Computed values

Compound	Symmetry	System	Method	Remark	Result
indium gallium oxide (amorphous, 1 In per 2 Ga)	-	Ga atom (bonded to 4 O; to 5 O without the defect; 2.16 Å from the defect) at an O vacancy (charge +2; the missing O was bonded to 3 Ga; nearest metals Ga at 1.9 Å, Ga at 2.2 Å, Ga at 2.6 Å, In at 2.8 Å and Ga at 3.1 Å)	r²SCAN	such values missed their lab check; a learned potential made the glass; includes a lasting rearrangement of the glass; the sign means little, as η is near 1	NQCC C_Q for Ga-71 -22.0 MHz; η (EFG) 0.91
β-gallium sesquioxide	C2/m, #12	Zn_Ga–Li_i pair, lowest-energy structure taken separately for each charge	DD-r²SCAN	the supercell may bias an open shell's anisotropy; not checked against measurements	lowest eigenvalue of the elastic dipole tensor in charge state +1, with the Fermi level at the VBM (positive for lattice expansion) 2.9 eV; middle eigenvalue of the elastic dipole tensor, charge state +1, E_F at the valence band maximum (positive for lattice expansion) 8.9 eV; largest principal value of the elastic dipole tensor in charge state +1 with the Fermi level at the VBM (positive for lattice expansion) 17.7 eV
thermal ALD of MoSi2 on Mo/Si-terminated tetragonal MoSi2(110) from MoH2Cp2, then SiH3CH3	-	doses: 10 Pa for 2 s then 100 Pa for 10 s, with 5 s purges	a mean-field microkinetic model on rev-vdW-DF2 (worse than guessing on published processes)	this model missed its lab check; the precursor already loosens a ligand as it lands; the model has no sink for the precursor's carbon, so any that stays limits growth; no growth of MoSi2, with solid C favoured; that may be false, as this functional puts deposition too far uphill	net areal density of Mo atoms added per cycle at 400 °C 0.00 atoms/nm²; net areal density of Si atoms added per cycle at 400 °C 0.00 atoms/nm²
wurtzite GaN	P63mc	Li on Ga's site next to Sc on Ga's site, net spin 3 μB at charge +1 and 2 μB at charge 0	HSE06 + one-dimensional multiphonon theory	the same atoms are lower as another defect; the spin is unsure; the carrier changes its orbital on the way; from an extrapolated curve; such values missed their lab check badly, and real capture can be far faster	hole trapping cross-section at 300 K, direct multiphonon mechanism, trap charge 0 before capture 8.1e-17 cm²; hole trapping cross-section at 150 K, direct multiphonon mechanism, trap charge 0 before capture 1.2e-17 cm²; hole trapping cross-section at 450 K, direct multiphonon mechanism, trap charge 0 before capture 1.9e-16 cm²; direct multiphonon rate coefficient for hole capture at T = 300 K into the defect with initial charge q = 0 8.1e-10 cm³/s; E_a of the hole-capture cross-section σ_p(T) around 300 K (initial charge state q = 0) 0.06 eV
formation of IrCl(CO)2* and CO* from IrCl(CO)3* on the (111) facet of Ir already carrying 5.8 CO* per nm²	-	1.03 nm² of surface per periodic cell	harmonic transition-state theory on optB88-vdW//rev-vdW-DF2	the same calculation in rev-vdW-DF2 missed its lab check on clean surfaces' barriers; the layer rearranges into a higher form than its reference, and a lower one may exist; may be too fast, as any rise to the separated fragments isn't counted	log10(k_1/s⁻¹), forward step, T = 200 °C 9.8; log10(k_1/s⁻¹), forward step, T = 300 °C 10.3; log10(k_1/s⁻¹), forward step, T = 400 °C 10.6; decadic logarithm of the reactive sticking coefficient at 300 °C in the absence of blocking by the layer 0.0
amorphous InGaZnO4 with 6.9 OH/nm²	-	band of the Hf-O stretch of O bonded to Hf and two Zn (mixed with the Zn-O stretch of O bonded to Hf and two Zn; skeletal bend at Zn bonded to four O; one mode per cell) at the reacting site after the step O-HfCl3* + H2O → O-HfCl2(OH)* + HCl (earlier: HfCl4 binds at O-H and loses Cl as HCl), cell covering 1.2 square nanometres	r²SCAN+rVV10	one small patch, and a learned potential made the glass; other bonds also changed, which the equation doesn't show; the product may have lower forms	mean internuclear distance r of the bonds taking part in the stretch 1.961 Å; Cartesian interatomic force constant along the bond 16.1 eV/Å²; relative contribution of the named vibration to the band 46 %
thermal ALD of Mo on Mo(111) from MoOCl4, then B2H6	-	doses: 10 Pa for 2 s then 100 Pa for 10 s, with 5 s purges	a mean-field microkinetic model on optB88-vdW//rev-vdW-DF2 (worse than guessing on published processes)	this model missed its lab check; saturation is unsure, as dense layers rebuild the surface; no growth of Mo, with solid MoB2 favoured; that may be false, as this functional puts deposition too far uphill	net areal density of Mo atoms added per cycle at 100 °C 0.00 atoms/nm²
tetragonal magnesium difluoride	-	Se_F	G₀W₀@r²SCAN + r²SCAN relaxation energies	an unsure finite-size correction; the host's gap may be too narrow; not converged with the cell's size; not checked against measurements	(+3/+2) CTL above the VBM 4.39 eV
metal–ligand bond scission on Rh(211) (Rh(cyclo[C(CHCH3)CHCHCHCH])(cod)* → Rh(cod)* + cyclo[C(CHCH3)CHCHCHCH]*)	-	cod: 1,5-cyclooctadiene	RPBE//rev-vdW-DF2	this method puts whole depositions too far uphill; a bond is so stretched that an adsorbate may be little more than its pieces; an adsorbate's ring lies on the surface, and has nearly left its metal	reaction energy with each species adsorbed separately -1.24 eV
monoclinic HfO2(001) on amorphous SiO2	-	O atom (bonded to 2 Hf at 1.92 to 2.39 Å and 1 Y at 2.23 Å; bonded to the added Y; 0.8 Å into the monoclinic HfO2 from the interface) at Y on Hf's site (charge -1; 0.9 Å into the monoclinic HfO2 from the interface) in a stack	HSE06 ΔSCF	atoms' shifts narrowly missed their lab check; one small model of the interface	O 1s core-level shift relative to the mean binding energy inside the defect-free monoclinic HfO2 -0.96 eV
bare InAs(110)	-	surface As atom (bonded to 3 In, and to Hf of the adsorbate; 0.4 Å below the adsorbate-free surface's top heavy atom) beside the adsorbed product of the step HfCl4 → HfCl3* + Cl*, coverage 0.64 per nm²	HSE06 ΔSCF on r²SCAN+rVV10 geometries	its lab check passed, but had no case like this; its calibration, in a metal, may not carry over; the product may have lower forms	As 3d5/2 binding energy (referenced to the vacuum level of the adsorbate-free surface, calibrated to one measured line) 45.66 eV
amorphous mixed oxide of indium, gallium and zinc in the atomic proportions 1:4:1	-	O atom (bonded to 3 Ga; 2.93 Å from the defect) at an O vacancy holding one H (charge +1; as H on metal; the missing O was bonded to 1 In, 2 Ga and 1 Zn; nearest metals Ga at 1.8 Å, In at 2.3 Å, Ga at 2.8 Å, Zn at 2.9 Å and Zn at 3.2 Å)	HSE06 on r²SCAN geometries	such values missed their lab check; a learned potential made the glass; the sign means little, as η is near 1	oxygen-17 quadrupolar coupling C_Q 4.26 MHz
C	Fd-3m	Tc on C's site, net spin 2 μB at charge +1 and 1 μB at charge 0	r²SCAN	such values missed their lab check	relaxation energy in charge state +1, from the equilibrium geometry of charge state 0 0.04 eV; Huang-Rhys parameter for charge state +1, from the relaxed geometry of charge state 0 0.42; 1D effective phonon energy ħΩ, charge +1, +1/0 CCD 96 meV; relaxation energy in charge state 0, from the equilibrium geometry of charge state +1 0.04 eV; Huang-Rhys parameter for charge state 0, from the relaxed geometry of charge state +1 0.42; 1D effective phonon energy ħΩ, charge 0, +1/0 CCD 97 meV
Si(100)-(2×1):F with one F per dimer Si atom	-	one impact of a neutral 5 eV H atom, normal incidence, aim point 0.1 Å from the highest-lying Si, line–atom distances 0.59 Å (F, 1.5 Å above top) and 0.10 Å (Si, at top), 0 K slab	r²SCAN molecular dynamics	the total energy wasn't well conserved; one trajectory, not a mean	end-of-run kinetic energy of the non-escaping atoms at t = 148 fs 0.63 eV; final ΔE_pot (t = 148 fs) 1.30 eV; energy dissipated by the damping representing the surrounding solid by the end of the 148 fs run 0.04 eV
amorphous SiO2 with 4.1 OH per nm²	-	band of the antisymmetric C-H stretch of CH3 bonded to N (mixed with the symmetric C-H stretch of CH3 bonded to C; antisymmetric C-H stretch of CH2 bonded to C and N; the lower in wavenumber of 2 such; one mode per cell) at the reacting site after the step (O)2Hf(NEtMe)2* + H2O → (O)2Hf(NEtMe)(OH)* + HNEtMe (earlier: Hf(NEtMe)4 binds at O-H and loses NEtMe as HNEtMe, then the grafted group loses NEtMe as HNEtMe to another O-H), 1.5 nm² cell	rev-vdW-DF2	such values missed their lab check in r2SCAN+rVV10; one small patch, and a learned potential made the glass; the product may have lower forms	harmonic vibrational wavenumber ν̃ 2927 cm^-1
Ge-for-Zr substitution in amorphous ZrB2	-	sample mean, one value per site	r²SCAN	not checked against measurements; a learned potential made the glass; some hops end in hardly any well; sites were chosen for an easy hop of the host's atom	activation barrier for a jump into an adjacent vacant Zr site 0.50 eV
solid Cd2(C12H28NP2Se2)2(Me)2 (C12H28NP2Se2 has SMILES CC(C)P(=[Se])(N=P([Se-])(C(C)C)C(C)C)C(C)C)	-	molecular crystal, space group P-1, 1 formula unit per primitive cell	r²SCAN+rVV10//rev-vdW-DF2	the same calculation in rev-vdW-DF2 missed its lab check on differences between like compounds; melting and decomposition are ignored	log₁₀[p_vap(25 °C)/Pa] -8.8; log₁₀[p_vap(150 °C)/Pa] -0.9; log₁₀[p_vap(200 °C)/Pa] 1.1; log₁₀[p_vap(250 °C)/Pa] 2.7; temperature giving 1 Torr saturation vapor pressure over the solid 504 K
gas-phase ion-pair formation e⁻ + P(SMe)3 → P(SMe)2⁺ + SMe⁻ + e⁻	-	-	r²SCAN-D4//ωB97X-D3(BJ)	not checked against measurements	thermochemical reaction threshold ΔE(0 K) 7.49 eV
W on Ga's site with added H near the interface of amorphous SiO2 on amorphous InGaZnO4	-	0.3 Å into the amorphous InGaZnO4 from interface 1	HISS	one site in one model; one charge is only metastable; the glass itself may hold the carrier; the passivant doesn't stay bonded at the defect; includes a wider rearrangement of the stack; not checked against measurements	(+1/0) charge transition level above the VBM of amorphous InGaZnO4 4.21 eV
initially bare 4H-SiC(11-20), after adsorbing 3.7 Cl per nm²	-	reaction 1/2 Cl2(g) → Cl(surface), 1.07 nm² cell	RPBE//r²SCAN+rVV10	r2SCAN+rVV10 missed its lab check on metals	avg. reaction energy, zero to current coverage -1.82 eV; interval-averaged reaction energy (coverage from 1.9/nm² to the current coverage) -1.79 eV
Pd(111) slab, initially bare, with F surface coverage of 5.1 atoms per square nanometre	-	reaction 1/2 F2(g) → F(surface), simulation cell with a 0.79 nm² cross-section parallel to the surface	RPBE//r²SCAN+rVV10	r2SCAN+rVV10 missed its lab check; its electronic state is in doubt; r2SCAN+rVV10's magnetism here may be an artefact	avg. reaction energy, zero to current coverage -1.74 eV; interval-averaged reaction energy (coverage from 3.8/nm² to the current coverage) -1.61 eV
zinc-blende ZnS(110), with one H2S for each top Zn, a third of them split into SH and H	-	band of the S-H stretch of hydrogen-bonded SH2 bonded to Zn (the lower in wavenumber of 2 such; one mode per cell), 1.2 nm² cell	PBEsol	not checked against measurements	out-of-plane IR intensity per cell 0.6 km/mol
monoclinic hafnium(IV) oxide	P21/c, #14	Si_Hf–Cu_i pair, charge +2, spin 1/2, about C1 symmetry, nucleus: Si with 5 O at 1.65 to 1.84 Å and 1 Cu at 2.52 Å, part of the defect, 2.52 Å from the atom with the most spin	HSE06	the isotropic part lacks core polarization	weakest principal silicon-29 hyperfine coupling 5.34 MHz; ²⁹Si principal hyperfine coupling constant (intermediate in magnitude) 7.02 MHz; largest-magnitude principal component of A(²⁹Si) 7.12 MHz
Al4Sb3As	P-43m, #215	Si_i, chemically ordered alloy	DD-RSH-CAM	a lower state may be missing; spin-orbit coupling matters here, and is left out; this method missed its lab check	(+2/0) CTL above the VBM 1.06 eV; (+2/0) CTL below the CBM 0.41 eV